{"formula": "bare RuAl(110)", "case": "surface Al atom (bonded to 6 Ru and 3 Al, and to Ti of the adsorbate; level with the adsorbate-free surface's top heavy atom) beside intact adsorbed Ti(NMe2)4, coverage 1.00 per nm²", "xc": "r2SCAN ΔSCF on r2SCAN+rVV10 geometries", "remark": "its lab check passed, but had no case like this; its calibration, in a metal, may not carry over", "core-level Al 2p3/2 binding energy (from the Fermi level, calibrated to one measured line) [eV]": 71.93}
{"formula": "amorphous Ga2O3", "case": "O atom (bonded to 3 Ga; to 4 Ga without the defect; 3.32 Å from the defect) at interstitial H (charge +1; as a hydroxyl; nearest metals Ga at 2.5 Å, Ga at 2.6 Å, Ga at 2.9 Å, Ga at 3.0 Å and Ga at 3.3 Å)", "xc": "HSE06 on r2SCAN geometries", "remark": "such values missed their lab check; a learned potential made the glass", "quadrupole coupling C_Q of ¹⁷O [MHz]": 2.94}
{"formula": "amorphous multicomponent oxide with In, Ga and Zn cations in a mole ratio of 3:1:1", "case": "O atom (bonded to 1 In and 3 Zn; 2.69 Å from the defect) at an O vacancy holding two H (charge +2; as one H on metal and a hydroxyl; the missing O was bonded to 1 In and 3 Zn; nearest metals In at 2.0 Å, Zn at 2.1 Å, Zn at 2.3 Å, Zn at 2.8 Å and Zn at 3.1 Å)", "xc": "HSE06 on r2SCAN geometries", "remark": "such values missed their lab check; a learned potential made the glass", "quadrupole coupling C_Q of ¹⁷O [MHz]": 1.96}
{"formula": "gaseous InH3(CO)", "case": "name: carbonyltrihydridoindium", "xc": "ωB97M-V//ωB97X-D3(BJ)", "change in the cation's energy on relaxing from the neutral's geometry (the cation is in loosely held pieces) [eV]": -0.97}
{"formula": "Y-doped layered hexagonal Al0.75Sc0.25N (16.7% of cation sites, layers held flat)", "case": "epitaxially strained to the (0001) plane of the wurtzite phase at -3% biaxial strain, single Al28Sc12Y8N48 SQS", "xc": "HSE06 on r2SCAN+rVV10 geometries", "remark": "this method missed its lab check", "calculated band gap (counting any defect levels) [eV]": 2.44}
{"formula": "otherwise H-terminated Ge(001)-2×1", "case": "band of the bend of GeH bonded to two Ge (the higher in wavenumber of 2 such; one mode per cell) at the reacting site after the step GeH3* → GeH* + H2(g) (at the two atoms of one dimer (Ge-GeH3 and Ge-H)), supercell cross-section 2.6 nm²", "xc": "DFT-PBEsol", "remark": "not checked against measurements; the product may have lower forms", "infrared intensity (per cell, field normal to the surface) [km/mol]": 1.0}
{"formula": "clean Ru(0001) surface", "case": "reaction [C2H3O2]* + Hf(MeCp)2Me(OMe) → Me* + [C2H3O2]Hf(MeCp)2(OMe)* (Hf(MeCp)2Me(OMe) = methoxo(methyl)bis(methylcyclopentadienyl)hafnium) at a full inhibitor layer of acetic acid (bound by AcOH → C2H3O2* + ½ H2; 7.6 per nm²), cell footprint 1.57 nm², gas pressure set to 10 Pa", "xc": "transition-state theory on r2SCAN+rVV10", "remark": "not checked against measurements; from a constrained structure, not a true saddle; with estimated vibrations", "log10 of the prefactor of the reaction from the adsorbed state in s⁻¹ (250 °C)": 10.5, "log10 of the rate constant of the reaction from the adsorbed state in s⁻¹ (250 °C)": -29.9}
{"formula": "non-crystalline In-Ga oxide of metal composition In:Ga = 1:5", "case": "In atom (bonded to 5 O; 3.96 Å from the defect) at an O vacancy holding two H (charge +2; as one H on metal and a hydroxyl; the missing O was bonded to 3 Ga; nearest metals Ga at 2.0 Å, Ga at 2.2 Å, Ga at 2.6 Å, Ga at 3.2 Å and Ga at 3.4 Å)", "xc": "HSE06 on r2SCAN geometries", "remark": "such values missed their lab check, which had only other elements; a learned potential made the glass", "quadrupole coupling C_Q of ¹¹⁵In [MHz]": -185}
{"formula": "a free-standing (112) film of 7 cation layers cut from tetragonal (P42/nmc) HfO2", "case": "indexed on a 3.6 × 3.6 × 5.2 Å cell, bare", "xc": "r2SCAN+rVV10", "remark": "not checked against measurements; the film left that phase as it relaxed, and what it became depends on the search", "mean cation Bader charge in cation layer 1 (counted from the face with the higher vacuum level) [e]": 2.59, "mean cation Bader charge in cation layer 2 (counted from the face with the higher vacuum level) [e]": 2.63, "mean cation Bader charge in cation layer 3 (counted from the face with the higher vacuum level) [e]": 2.66, "mean cation Bader charge in cation layer 4 (counted from the face with the higher vacuum level) [e]": 2.66, "mean cation Bader charge in cation layer 5 (counted from the face with the higher vacuum level) [e]": 2.66, "mean cation Bader charge in cation layer 6 (counted from the face with the higher vacuum level) [e]": 2.62}
{"formula": "Cl2 adsorbed on TiN(111), with a full layer of NH in the places of the next N", "case": "coverage 1.08 per nm², reacted: split into 2 × Cl (on Ti), 1 Cl-Cl bond opened", "xc": "r2SCAN+rVV10", "remark": "not checked against measurements; an idealized termination", "reactive adsorption energy from the gas (negative if exothermic) [eV]": -3.44}
{"formula": "bare Cu(111)", "case": "ordered monolayer of the carboxylic acid C13H26O2 (R-COOH → RCOO* + ½ H2, R = dodecyl), 5.21 molecules per nm², 2 per cell", "xc": "rev-vdW-DF2", "remark": "not checked against measurements", "reaction energy per molecule (from the uncoated surface and the gas, negative if favourable) [eV]": -1.55, "reaction energy per area (from the uncoated surface and the gas, negative if favourable) [eV/nm²]": -8.0, "work function of the uncoated surface [eV]": 5.07}
{"formula": "perovskite SrTiO3 with 1 Hf for Ti in 8 formula units", "case": "stress-free, space group R3, pseudocubic axes a ≤ b ≤ c, single domain at 0 K and fixed strain", "xc": "r2SCAN+rVV10 with PBEsol's Born charges and ε∞", "remark": "this method missed its lab check; seems to include a switch that may be irreversible; the cell is polar, so this may be a frozen ferroelectric's response; omits the quantum motion that keeps real SrTiO3 non-polar", "permittivity between fields of ±1 MV/cm (along c)": 225, "polarization induced by 1 MV/cm (along c, in the stiffer sense) [μC/cm²]": 6.79, "energy density stored at 1 MV/cm (along c, in the stiffer sense) [J/cm³]": 3.02, "polarization induced by 1 MV/cm (along c, in the softer sense) [μC/cm²]": 32.78, "energy density stored at 1 MV/cm (along c, in the softer sense) [J/cm³]": 3.63}
{"formula": "gaseous Mo(EtCp)2H⁺", "case": "cation of: bis(ethylcyclopentadienyl)hydridomolybdenum", "xc": "ωB97M-V//ωB97X-D3(BJ)", "remark": "a ground state's spin is unsure", "ground-state spin multiplicity": 3}
{"formula": "gas-phase reaction WF6 + Si(OH)(OSiH3)3 → W(OSi(OSiH3)3)F5 + HF", "case": "second reactant: a molecular model of a lone silanol; surface modeled: silica", "xc": "ωB97X-D3(BJ)", "W-O distance (new bond in the first product) [Å]": 1.82, "W-O Mayer bond order (new bond in the first product)": 1.27, "Hirshfeld charge on the W in the first product [e]": 0.97, "H-F distance (new bond in the second product) [Å]": 0.93, "H-F Mayer bond order (new bond in the second product)": 0.97}
{"formula": "a 3-layer stack of WSe2 in AbA CaC AbA stacking", "case": "sites lettered from the bottom, anions in capitals", "xc": "optB86b-vdW", "remark": "not checked against measurements", "spacing between the facing atomic planes of layers 1 and 2 (from the bottom) [Å]": 3.198, "spacing between the facing atomic planes of layers 2 and 3 (from the bottom) [Å]": 3.198}
{"formula": "H2O_ads + O_ads → 2 OH_ads on the (111) surface of iridium", "xc": "harmonic transition-state theory on r2SCAN+rVV10//rev-vdW-DF2", "remark": "the same calculation in rev-vdW-DF2 missed its lab check on barriers", "log10 of the forward rate constant in s⁻¹ (200 °C, per site at unit coverages)": 7.0, "log10 of the forward rate constant in s⁻¹ (300 °C, per site at unit coverages)": 7.9, "log10 of the forward rate constant in s⁻¹ (400 °C, per site at unit coverages)": 8.5}
{"formula": "splitting of chemisorbed SiF3I into adsorbed SiF3 and an iodine adatom on Si-terminated C54-type TiSi2(111)", "xc": "optB88-vdW//rev-vdW-DF2", "remark": "the same calculation in rev-vdW-DF2 missed its lab check", "activation barrier from the adsorbed reactant [eV]": 0.31, "energy of the transition state relative to the gas-phase reactant [eV]": -0.11}
{"formula": "Pd2Al3", "sg": "P-3m1", "case": "randomly placed Al vacancies, 6.0 per 100 lattice sites, or 10% of the Al sites, atoms at rest, averaged over directions", "xc": "PBEsol + Kubo-Greenwood", "remark": "not checked against measurements", "residual resistivity [μΩ cm]": 53.4, "residual resistivity per defect concentration [μΩ cm per % of sites]": 8.9}
{"formula": "gaseous GeH2(NH3)", "case": "name: amminedihydridogermanium", "xc": "ωB97M-V//ωB97X-D3(BJ)", "Ge 4p share of the orbital emptied by vertical ionization [%]": 59, "Ge 4s share of the orbital emptied by vertical ionization [%]": 22, "H 1s share of the orbital emptied by vertical ionization [%]": 16, "root-mean-square radius of the orbital emptied by vertical ionization [Å]": 1.7}
{"formula": "rhombohedral perovskite lanthanum aluminium oxide", "case": "H_O", "xc": "DD-RSH-CAM", "distance from the H atom to its nearest neighbour, Al (charge +1) [Å]": 2.01, "displacement of the H atom from the lattice site (charge +1) [Å]": 0.01}
{"formula": "amorphous Al2SiO5", "case": "reaction Al-O + HF → Al-F + H-O of one molecule with one Al-O bond, at one 1.8 Å bond picked as typical, with the attacked Al bonded to 4 O, and the leaving O to 1 Si and 2 Al at angles of 92° and 138° to the bond, in the product", "xc": "r2SCAN+rVV10", "remark": "a learned potential made the glass", "distance from the attacked Al to the leaving O [Å]": 3.00, "distance from the attacked Al to the molecule's F [Å]": 1.72, "distance from the molecule's F to the transferred H [Å]": 3.39, "distance from the leaving O to the transferred H [Å]": 1.00}
{"formula": "amorphous Ga-Zn oxide (Ga:Zn = 1:1)", "case": "O atom (neighbours Ga at 1.90 Å (which has 3 O), Zn at 1.99 Å (4 O), Zn at 2.04 Å (4 O), Zn at 2.13 Å (4 O); 3.44 Å from the defect) at an O vacancy (charge +1; the missing O was bonded to 1 Ga and 3 Zn; nearest metals Ga at 1.9 Å, Zn at 2.5 Å, Zn at 2.6 Å, Zn at 2.7 Å and Ga at 3.6 Å)", "xc": "HSE06 on r2SCAN geometries", "remark": "not checked against measurements; a learned potential made the glass; this form is never the stable one in HSE06", "isotropic ¹⁷O hyperfine coupling [MHz]": -79.0, "principal ¹⁷O hyperfine value (smallest in size) [MHz]": -65.0, "principal ¹⁷O hyperfine value (middle in size) [MHz]": -66.0, "principal ¹⁷O hyperfine value (largest in size) [MHz]": -104}
{"formula": "Mo-terminated A15 Mo3Al(001) / 7 atomic planes of N-terminated rock-salt TiN(111) / Mo-terminated A15 Mo3Al(001) junction", "case": "stacking listed from the bottom, 3:10:3 coincidence supercell, up to 3.1% strain, close-packed rows aligned", "xc": "r2SCAN + Landauer transport", "remark": "this method missed its lab check on sharp joins of pure metals; an idealized interface; may not be converged; a lower structure may exist", "specific resistance [fΩ m²]": 4.98, "mean electron reflection probability [%]": 74.8, "Landauer conductance per area [×10¹⁵ S/m²]": 0.1502}
{"formula": "gaseous CF3NO", "case": "name: trifluoronitrosomethane", "xc": "CCSD(T)//ωB97X-D3(BJ)", "vertical ionization energy [eV]": 10.97, "adiabatic ionization energy [eV]": 10.09, "adiabatic electron affinity [eV]": 1.65}